First-principles data

CaPr3Te4 (Pm-3m) by r²SCAN+rVV10 -> crystallographic density D_x 6.24 g/cm3, formation energy with respect to competing phases 19 meV per atom, DOS at the Fermi level 0.48 per eV per atom
Ag3SnGe3SiP6(011) slab (No. 23) by r²SCAN+rVV10 (remark: may be polar) -> surface energy per unit area 1.05 J/m2
indium gallium nitride (In4GaN5) (No. 136) by r²SCAN+rVV10 -> shear modulus G 52 GPa, Young's modulus 140 GPa
BaLaNb2O3N3 (No. 1) by hybrid DFT (HSE06) -> static relative permittivity 50.1